MgNb₂Ir₃ [P4/mmm]; GGA-PBEsol; calculated band gap Eg 0.00 eV
SrPd₂S₄ [P2₁/m], neutral missing Sr atom, 28-atom supercell, referenced to the pure elements; GGA-PBEsol; formation energy 5.82 eV
NiAgCu4 [P-3m1]; MACE-MPA-0 (machine-learned potential); atomic volume 13.0 Å³/atom
BaAg₃Sb₂ [P1̄], neutral missing Sb atom (5-fold site), 24-site supercell; HSE; density of electronic states g(E) within roughly 0.4 eV on either side of the Fermi level 0.197 states/eV per atom
Sn2SiGe3 [P1], neutral Sn vacancy (next to 3 Ge and 1 Sn), 24-atom cell, from the pure elements; GGA-PBEsol; formation energy 1.93 eV
ordered Hf₀.₅Zr₀.₅S₂ [C2/c], ultrathin sheet, 1-layer slab; HSE06+D3; electron affinity (EA) 5.01 eV
Ru₃Ir₂NiAl₂ [P4/mmm]; r²SCAN; formation energy per atom -0.30 eV atom⁻¹
InAl₅SbAs₅ [Pmm2]; r²SCAN; effective mass of electrons 0.32 m_e